Calculated properties

We ran CCSD(T)//ωB97X-D3(BJ) on gaseous B(SiCl3)Cl2 (name: dichloro(trichlorosilyl)borane) (remark: not checked against measurements) and found that its vertical ionization energy is 10.83 eV, its adiabatic ionization energy is 9.99 eV, its vertical electron affinity is 1.01 eV, its adiabatic electron affinity is 1.54 eV and its anion vertical detachment energy is 2.02 eV. We ran r2SCAN on Al₂O₃ (R3̄c) (corundum phase, under uniaxial tensile stress in the [101̄1̄] direction) and found that its volume change (at 11.2% tensile strain) is 5.7 % and its volume change (at 12.5% tensile strain) is 6.4 %.